{"formula": "InAl2N3", "sg": "I-4m2, #119", "case": "under uniaxial strain of -1.5% in the [110] direction", "xc": "HSE06", "calculated electronic band gap [eV]": 2.91}
{"formula": "Ba4Hg2BiAsSb2", "sg": "Pm, #6", "xc": "r2SCAN", "mean atomic volume [Å³/atom]": 37.0}
{"formula": "CdZnSn2Sb4", "sg": "I-4, #82", "case": "pressure: 4.5 GPa", "xc": "r2SCAN", "frequency of the lowest Γ-point optical mode (negative values denote imaginary frequencies) [1/cm]": 28.95}
{"formula": "AuGaSSe", "sg": "I212121", "case": "on the lattice of AgGaSSe", "xc": "HSE06", "calculated electronic band gap [eV]": 0.69}